Simulation summary

When the (101) facet of tetragonal LaAg2Bi2 (P4/nmm) is calculated with r2SCAN+rVV10, the surface formation energy is 0.5 J/m^2.
When the (211) facet of tetragonal Mo2FeB2 (molybdenum iron boride) (P4/mbm) is calculated with r²SCAN, the surface formation energy is 3.1 J/m^2.